First-principles data

With rev-vdW-DF2, we obtain for BOC(CF3)(CHC(CF3)(O)) on the (211) surface of iridium a longest C-F bond length in the adsorbate of 1.36 Å.

Calculations on the complex formed by the O vacancy and Hf replacing Si in α-quartz O2Si in P3_221, No. 154 (N↑ − N↓ equivalent to 1 μB at q = +1 and 0 μB at q = 0) with HISS (remark: one charge is never the lowest (negative U); such values missed their lab check) yield a relaxation energy in charge state +1, from the equilibrium geometry of charge state 0 of 1.54 eV, a Huang–Rhys factor in charge state +1, starting from the geometry of charge state 0 of 38, an accepting-mode phonon energy ħΩ for charge state +1, along the +1/0 configuration coordinate of 34 meV, a relaxation energy in charge state 0, from the equilibrium geometry of charge state +1 of 1.70 eV, a Huang–Rhys factor in charge state 0, starting from the geometry of charge state +1 of 35 and an accepting-mode phonon energy ħΩ for charge state 0, along the +1/0 configuration coordinate of 43 meV.

Calculations on the nearest metal to an H on metal at interstitial H (charge -1) in amorphous gallium-zinc oxide (1:1 Ga:Zn) with LAK ΔSCF on r2SCAN geometries (remark: not checked against measurements; a learned potential made the glass; without the cell's charged background, about 0.2 eV higher per unit of positive charge; some sites include a lasting rearrangement of the glass; most sites probably have a lower form) yield a Zn 2p binding energy minus its mean value in the defect-free film (averaged over 6 Zn sites) of -0.03 eV, a ΔEB(Zn 2p) relative to the Zn average in the defect-free film (minimum of 6 Zn sites) of -0.51 eV and an Eb(Zn 2p, highest of 6 Zn sites) − Eb(Zn 2p, defect-free film mean) of 0.44 eV.

Calculations on bcc Mo Σ23 asymmetric GB (40.5°, (5 -14 3)/(-5 -13 6)) with an interstitial O atom (number 36 of 86 candidate sites, most stable first, ranked by a machine-learned force field, solute areal density 0.66 nm⁻²) with r2SCAN + Landauer transport (remark: this method missed its lab check on pure metals' clean boundaries) yield a change in specific resistance relative to the clean grain boundary of 0.068 fΩ m², a specific resistance of 0.995 fΩ m², a mean electron reflectivity seen from the (5 -14 3) grain of 55.1 %, a mean electron reflectivity seen from the (-5 -13 6) grain of 54.5 % and a Landauer conductance divided by cross-sectional area of 0.5506 ×10¹⁵ S/m².

Calculations on an O atom (bonded to 3 In; 2.92 Å from the defect) at an O vacancy holding one H (charge -1; as H on metal; the missing O was bonded to 3 In; nearest metals In at 1.8 Å, In at 1.9 Å, In at 2.2 Å, In at 3.5 Å and In at 3.5 Å) in amorphous In2O3 (a-In2O3) with r2SCAN (remark: not checked against measurements; a learned potential made the glass; it may ionize in a larger cell; metals trap two of the electrons, and in HSE06 such forms are almost never as stable as charge +1; without the cell's charged background, about 0.2 eV higher per unit of positive charge; with the core hole its sign may differ) yield an O 1s XPS binding energy shift (initial-state approximation) referenced to the mean of all O sites in the defect-free film of 0.10 eV and an initial-state contribution to the O 1s binding energy shift, referenced to the same atom with no defect present of 0.21 eV.

Calculations on Re on Ru's site at the intrinsic stacking fault on (111) in Ru in Fm-3m with r2SCAN (VASP) yield a relaxation volume far from the fault of 1.4 Å³.

Calculations on the gas-phase dissociative ionization e⁻ + SiF2(OiPr) → SiF2 + OiPr⁺ (rearranged) + 2 e⁻ with CCSD(T)//ωB97X-D3(BJ) (remark: not checked against measurements) yield a thermochemical onset at 0 K of 8.63 eV.

With rev-vdW-DF2, we obtain for F5Pt in P2_1/c, No. 14 (remark: open d shells are described poorly without a U) a maximum phonon frequency without LO-TO splitting of 656 1/cm, a zero-point energy of 0.055 eV/atom and a molar vibrational entropy at 298 K (per mole of formula units) of 159.0 J/(mol K).

With r2SCAN+rVV10, we obtain for bis(tert-butylimido)bis(dimethylamido)molybdenum adsorbed on a full inhibitor layer of acetylacetone (enol) (bound by Hacac + OH* → C5H7O2* + H2O; 3.6 per nm²), less one molecule per cell, on amorphous Al2O3 with 7.2 OH per nm² (1.11 nm² cell) (remark: crowded by its periodic images; one patch of a glass that a learned potential made; the slab has a lower form) a smallest adsorbate–substrate H–H separation of 2.00 Å, a height of the precursor Mo atom above the topmost heavy atom of the undisturbed layer of 0.8 Å and a net Bader charge of the adsorbed molecule of 0.02 e.

With r2SCAN+rVV10, we obtain for one NO molecule in silicon oxycarbide (amorphous, 9 at% C, 0 at% H, model formula Si42C10O64) (at the transition state in the bottleneck of one simulation cell, centered 2.82 Å from the nearest atom of the unperturbed glass, shortest contact N···O 2.87 Å) (remark: the glass is a bond-switching model; the search can miss sites where the gas takes an electron or reacts; what the saddle joins is unconfirmed; the top is approximate, as no saddle converged) a highest harmonic frequency of the guest (host atoms fixed) of 1980 1/cm, a 2nd highest harmonic frequency of the guest (host atoms fixed) of 140 1/cm, a 3rd highest harmonic frequency of the guest (host atoms fixed) of 110 1/cm, a harmonic wavenumber ν̃ of the 4th highest guest mode in a rigid glass matrix of 80 1/cm and a harmonic wavenumber ν̃ of the 5th highest guest mode in a rigid glass matrix of 70 1/cm.

With r2SCAN, we obtain for an O atom (neighbours Ga at 1.81 Å (which has 4 O), Zn at 1.89 Å (4 O), Zn at 1.93 Å (4 O)) in amorphous InGaZnO4 of low density (4.75 g/cm³) (defect-free, quenched sample 8) (remark: not checked against measurements; a learned potential made the glass) an O 1s XPS binding energy shift (initial-state approximation) referenced to the mean of all O sites in the defect-free film of -0.69 eV.

With ωB97M-V//ωB97X-D3(BJ), we obtain for the gas-phase dissociative electron attachment e⁻ + AlBr3(NHMe2) → AlBr2(NHMe2)⁻ + Br (remark: not checked against measurements) a thermochemical onset at 0 K of 2.94 eV.

With HSE06 on r2SCAN+rVV10 geometries, we obtain for polar orthorhombic (Pca21) Hf0.5Zr0.5O2 (lattice-matched to the polar phase's (111) plane under +2% biaxial strain, own minimum-energy orientation, cation disorder from a single Hf16Zr16O64 SQS) (remark: not checked against measurements) a film energy relative to the polar orthorhombic phase (Pca2_1) film of 0.0 meV per formula unit.

With harmonic transition-state theory on optB88-vdW//rev-vdW-DF2, we obtain for H loss from cyclo[CH(CH2CH3)CH2CH2CH2CH2]* to the surface, giving cyclo[C(CH2CH3)CH2CH2CH2CH2]* + H*, on Rh(111) (remark: the same calculation in rev-vdW-DF2 missed its lab check on barriers) a log10 k_fwd (s⁻¹) at 200 °C of 3.5, a log10 k_fwd (s⁻¹) at 300 °C of 5.1, a log10 k_fwd (s⁻¹) at 400 °C of 6.2, a log10 kb (s⁻¹ per site, unit coverages) at 300 °C of 7.1 and a log10 of the reactive sticking coefficient at 300 °C of -2.9.

Calculations on polar orthorhombic (Pca21) ZrO2 with In on 6.25% of the cation sites and Ta on 6.25% of the cation sites (stress-free, one quasi-random Zr28In2Ta2O64 cell) with r2SCAN+rVV10 yield a crystal volume per cation-sublattice site of 33.80 Å³ and a mean polar off-site displacement of the anion sublattice from fluorite of 0.285 Å.

Calculations on the reaction 3 Ni(CH2CHCH2)2(g) + H2(g) + SiH4(g) → Ni3Si(s) + 6 CH3CHCH2(g) with r2SCAN+rVV10//rev-vdW-DF2 (remark: this method missed its lab check, putting depositions too far uphill) yield a reaction energy (electronic) of -7.16 eV, a free energy change of the reaction at 200 °C, 1 bar of each gas of -7.90 eV, a free energy change of the reaction at 300 °C, 1 bar of each gas of -8.16 eV and a free energy change of the reaction at 400 °C, 1 bar of each gas of -8.41 eV.

Calculations on a Zn atom (bonded to 4 O; 3.54 Å from the defect) at interstitial H (charge -1; as a hydroxyl; nearest metals Ga at 2.4 Å, Zn at 2.6 Å, In at 2.8 Å, In at 2.9 Å and Ga at 3.2 Å) in amorphous In-Ga-Zn oxide (In:Ga:Zn = 1:4:1) with r2SCAN (remark: not checked against measurements; a learned potential made the glass; metals trap two of the electrons, and in HSE06 such forms are almost never as stable as charge +1; without the cell's charged background, about 0.2 eV higher per unit of positive charge; with the core hole its sign may differ) yield a Zn 1s XPS binding energy shift (initial-state approximation) referenced to the mean of all Zn sites in the defect-free film of -0.18 eV and an initial-state contribution to the Zn 1s binding energy shift, referenced to the same atom with no defect present of -0.09 eV.

With r2SCAN+rVV10, we obtain for the reaction C4H12NSi* + H2O → C4H13NOSi + H* at a full inhibitor layer of bis(dimethylamino)dimethylsilane (bound by SiMe2(NMe2)2 + H* → SiC4H12N* + C2H7N; 2.3 per nm²) on hydroxylated monoclinic ZrO2(-111), with 4.5 bridging OH per nm² (1.33 nm² cell) (remark: this method missed its lab check on layers' densities and losses; a higher saddle may lie on the way) a transition-state energy relative to the adsorbed state of 1.45 eV and an apparent activation energy relative to the separated reactants of 0.40 eV.

With r2SCAN ΔSCF on r2SCAN+rVV10 geometries, we obtain for a Cl atom (bonded to Si of the surface) of reacted SiCl2 (split into ClSi (on Si) and Cl (on Si)) on bare (100)-oriented silicon surface with asymmetric dimers in a primitive (2×2) pattern (at a coverage of 0.85/nm²) (remark: not checked against measurements; other products may be lower) a Cl 2p3/2 core-level shift with respect to Si-bound Cl in gaseous SiCl2 of -2.11 eV, a Cl 2p3/2 BE shift, initial-state part (reference: Cl bonded to Si in gas-phase SiCl2) of -0.17 eV and a final-state contribution to the Cl 2p3/2 core-level shift relative to Cl bonded to Si in gas-phase SiCl2 of -1.94 eV.

With RPBE//rev-vdW-DF2, we obtain for the reaction CH3CH* → CH3C* + H* on Co/Si-terminated CoSi(100) a reaction barrier measured from the adsorbed reactant of 0.74 eV.

Calculations on the gas-phase reaction MgEt2 + H2O → MgEt(OH) + C2H6 with ωB97M-V//PBE0-D3(BJ) (remark: not checked against measurements) yield a reaction enthalpy ΔHr at T = 298 K of -153.6 kJ/mol, a Gibbs free energy change of the reaction at 298 K and 1 bar of -157 kJ/mol, a Gibbs free energy change of the reaction at 500 K and 1 bar of -159 kJ/mol and a Gibbs free energy change of the reaction at 700 K and 1 bar of -160 kJ/mol.

With HSE06 on r2SCAN+rVV10 geometries, we obtain for the tetragonal polymorph of HfO2 (P42/nmc) with 12.5% of its cation sites taken by In and 12.5% by Nb (cell and ions relaxed to zero stress, single Hf24In4Nb4O64 SQS cell) (remark: not checked against measurements; the tetragonal cell is distorted, and is tetragonal only on average) a HOMO offset relative to the polar orthorhombic Pca2_1 phase, with levels aligned at the anions of -0.09 eV and a CBO with respect to the polar Pca21 phase, aligned at the anions of 0.11 eV.

Calculations on Ge-Ge bond oxidation by aqueous peracetic acid (Ge cluster model GeH2(GeH3)-GeH3) (oxidation in a single elementary step, 1 molar etchant, 3 more waters included explicitly) with r2SCAN-D4/SMD//B3LYP-D4 (remark: this method missed its lab check) yield a free energy of the pre-reaction complex with respect to the isolated reactants at 25 °C of 22.4 kJ/mol, a Gibbs energy of the transition state relative to the separated reactants (2 Ge-O bonds form, Ge-Ge breaks and O-O breaks, 25 °C) of 98.1 kJ/mol and a free energy of the product complex with respect to the isolated reactants at 25 °C of -320.5 kJ/mol.

Calculations on the reaction N2* → 2 N* on Ru/Si-terminated CsCl-type RuSi(110) with rev-vdW-DF2 (remark: this method missed its lab check; a much lower path may exist) yield a reaction barrier measured from the adsorbed reactant of 2.58 eV and an energy of the activated complex relative to the reactant in the gas phase of 2.03 eV.